## clean copper (111) surface, reaction Ru(dmbd)(CO)3 → Ru(dmbd)(CO)2* + CO* (Ru(dmbd)(CO)3 = tricarbonyl(2,3-dimethylbutadiene)ruthenium) at a full inhibitor layer of 3-hexyne (bound by hexyne → C6H9* + ½ H2; 2.7 per nm²), less one molecule per cell,, 1.48 nm² slab cell, gas phase at 10 Pa
transition-state theory on r2SCAN+rVV10 results
remark: not checked against measurements; from a constrained structure, not a true saddle; the inhibitors move aside, over an unknown barrier; the product can fall back, so it assumes a further step that takes 1 s; the top may be a constrained point on the way into the layer; with estimated vibrations
common logarithm of the net per-site reaction rate in s⁻¹ at 150 °C, competition from other reactions ignored: -6.8
common logarithm of the net per-site reaction rate in s⁻¹ at 250 °C, competition from other reactions ignored: -8.7
common logarithm of the net per-site reaction rate in s⁻¹ at 350 °C, competition from other reactions ignored: -9.9

## amorphous SiO2 surface with an OH density of 4.1 nm⁻², reaction O-H* + HfI4 → O-HfI3* + HI at a full inhibitor layer of acetic acid (bound by AcOH + OH* → C2H3O2* + H2O; 3.4 per nm²), 1.45 nm² slab cell, gas phase at 10 Pa
transition-state theory on ωB97M-V//r2SCAN+rVV10 results
remark: not checked against measurements; a higher saddle may lie on the way; an unconfirmed saddle; one patch of a glass that a learned potential made; the slab has a lower form; with estimated vibrations
common logarithm of the net per-site reaction rate in s⁻¹ at 150 °C, competition from other reactions ignored: 3.8
common logarithm of the net per-site reaction rate in s⁻¹ at 250 °C, competition from other reactions ignored: 3.9
common logarithm of the net per-site reaction rate in s⁻¹ at 350 °C, competition from other reactions ignored: 3.9